Formula  System  Theory  Remark  Shortest bond from adsorbate F to surface Zr [Å]  Shortest bond from adsorbate W to surface O [Å]  Shortest hydrogen bond (O-H···F, from the surface's H to the acceptor) [Å]  Largest change in W-F bond length on adsorption [Å]
adsorbed WF6 on a hydroxylated monoclinic ZrO2(-111) slab with 2.3 terminal OH, 2.3 bridging OH and 2.3 H2O per square nanometre  molecular adsorption, coverage 0.75 nm⁻²  r2SCAN+rVV10  partly dissociated, with a bond stretched by over 18%; a bond of the surface opens  2.14  1.93  2.08  0.365